Relaxed structures from a DFT study of cyclo[CCHCH(O)CHCH] adsorbed on Rh(100)

They can include metastable forms and reference structures, such as a clean host or a free molecule. Learned potentials proposed many of the starting structures, and made any amorphous part.

A slab (C5H4ORh80), relaxed in rev-vdW-DF2 with the first 48 atoms held:
90
Lattice="10.7803 0 0 0 10.7803 0 0 0 25" pbc="T T F"
Rh 0 0 6
Rh 2.695 0 6
Rh 5.39 0 6
Rh 8.085 0 6
Rh 0 2.695 6
Rh 2.695 2.695 6
Rh 5.39 2.695 6
Rh 8.085 2.695 6
Rh 0 5.39 6
Rh 2.695 5.39 6
Rh 5.39 5.39 6
Rh 8.085 5.39 6
Rh 0 8.085 6
Rh 2.695 8.085 6
Rh 5.39 8.085 6
Rh 8.085 8.085 6
Rh 1.347 1.347 7.906
Rh 4.043 1.347 7.906
Rh 6.738 1.347 7.906
Rh 9.433 1.347 7.906
Rh 1.347 4.043 7.906
Rh 4.043 4.043 7.906
Rh 6.738 4.043 7.906
Rh 9.433 4.043 7.906
Rh 1.347 6.738 7.906
Rh 4.043 6.738 7.906
Rh 6.738 6.738 7.906
Rh 9.433 6.738 7.906
Rh 1.347 9.433 7.906
Rh 4.043 9.433 7.906
Rh 6.738 9.433 7.906
Rh 9.433 9.433 7.906
Rh 0 0 9.811
Rh 2.695 0 9.811
Rh 5.39 0 9.811
Rh 8.085 0 9.811
Rh 0 2.695 9.811
Rh 2.695 2.695 9.811
Rh 5.39 2.695 9.811
Rh 8.085 2.695 9.811
Rh 0 5.39 9.811
Rh 2.695 5.39 9.811
Rh 5.39 5.39 9.811
Rh 8.085 5.39 9.811
Rh 0 8.085 9.811
Rh 2.695 8.085 9.811
Rh 5.39 8.085 9.811
Rh 8.085 8.085 9.811
Rh 6.727 1.342 11.718
Rh 9.449 1.33 11.738
Rh 1.341 4.033 11.743
Rh 6.717 4.046 11.708
Rh 9.448 4.05 11.721
Rh 1.353 6.729 11.721
Rh 4.042 6.741 11.726
Rh 6.73 6.745 11.719
Rh 9.438 6.731 11.722
Rh 1.355 9.435 11.722
Rh 6.739 9.448 11.739
Rh 9.448 9.411 11.714
Rh 1.334 1.357 11.752
Rh 4.034 1.354 11.76
Rh 4.046 4.02 11.765
Rh 4.067 9.459 11.763
Rh 8.041 2.745 13.514
Rh 8.079 5.408 13.526
Rh 0.01 8.058 13.544
Rh 8.092 8.067 13.533
Rh 2.648 2.701 13.576
Rh 5.406 2.747 13.646
Rh 0.005 5.386 13.56
Rh 2.691 5.396 13.557
Rh 5.388 5.406 13.551
Rh 2.696 8.082 13.555
Rh 5.394 8.081 13.558
Rh 0.06 10.726 13.583
Rh 8.069 10.711 13.613
Rh 2.692 10.776 13.553
Rh 10.717 2.684 13.744
Rh 5.412 10.776 13.67
C 9.328 2.026 15.103
O 5.826 1.427 15.219
C 9.269 0.566 15.319
C 8.062 2.575 15.574
C 7.925 0.182 15.69
H 10.155 10.763 15.656
C 7.092 1.433 15.952
H 7.957 3.555 16.046
H 7.7 10.041 16.231
H 6.794 1.5 17.016

A slab (C5H4ORh80), relaxed in rev-vdW-DF2 with the first 48 atoms held:
90
Lattice="10.7803 0 0 0 10.7803 0 0 0 25" pbc="T T F"
Rh 0 0 6
Rh 2.695 0 6
Rh 5.39 0 6
Rh 8.085 0 6
Rh 0 2.695 6
Rh 2.695 2.695 6
Rh 5.39 2.695 6
Rh 8.085 2.695 6
Rh 0 5.39 6
Rh 2.695 5.39 6
Rh 5.39 5.39 6
Rh 8.085 5.39 6
Rh 0 8.085 6
Rh 2.695 8.085 6
Rh 5.39 8.085 6
Rh 8.085 8.085 6
Rh 1.347 1.347 7.906
Rh 4.043 1.347 7.906
Rh 6.738 1.347 7.906
Rh 9.433 1.347 7.906
Rh 1.347 4.043 7.906
Rh 4.043 4.043 7.906
Rh 6.738 4.043 7.906
Rh 9.433 4.043 7.906
Rh 1.347 6.738 7.906
Rh 4.043 6.738 7.906
Rh 6.738 6.738 7.906
Rh 9.433 6.738 7.906
Rh 1.347 9.433 7.906
Rh 4.043 9.433 7.906
Rh 6.738 9.433 7.906
Rh 9.433 9.433 7.906
Rh 0 0 9.811
Rh 2.695 0 9.811
Rh 5.39 0 9.811
Rh 8.085 0 9.811
Rh 0 2.695 9.811
Rh 2.695 2.695 9.811
Rh 5.39 2.695 9.811
Rh 8.085 2.695 9.811
Rh 0 5.39 9.811
Rh 2.695 5.39 9.811
Rh 5.39 5.39 9.811
Rh 8.085 5.39 9.811
Rh 0 8.085 9.811
Rh 2.695 8.085 9.811
Rh 5.39 8.085 9.811
Rh 8.085 8.085 9.811
Rh 1.344 1.337 11.723
Rh 4.049 1.343 11.716
Rh 9.431 1.357 11.741
Rh 1.34 4.044 11.722
Rh 4.043 4.041 11.715
Rh 6.743 4.043 11.744
Rh 9.434 4.037 11.738
Rh 1.338 6.739 11.745
Rh 4.034 6.744 11.717
Rh 6.742 6.733 11.731
Rh 1.337 9.418 11.737
Rh 4.035 9.436 11.718
Rh 6.739 9.442 11.72
Rh 9.439 9.428 11.73
Rh 6.757 1.374 11.751
Rh 9.428 6.724 11.761
Rh 2.699 0 13.549
Rh 5.388 0 13.55
Rh 8.084 0.009 13.55
Rh 0.033 2.64 13.548
Rh 2.704 2.687 13.542
Rh 5.37 2.694 13.547
Rh 2.726 5.381 13.531
Rh 5.363 5.401 13.535
Rh 5.369 8.096 13.544
Rh 8.044 8.148 13.542
Rh 2.696 8.096 13.553
Rh 0.006 10.754 13.558
Rh 8.114 2.656 13.652
Rh 0.064 5.287 13.71
Rh 8.027 5.499 13.674
Rh 10.756 8.117 13.691
C 10.265 6.812 15.139
O 8.091 4.115 15.197
C 8.901 6.32 15.435
C 0.432 5.847 15.693
C 10.51 4.596 15.792
H 8.182 6.987 15.934
C 9.032 4.876 15.99
H 1.465 6.045 15.984
H 0.191 3.688 16.189
H 8.739 4.74 17.051
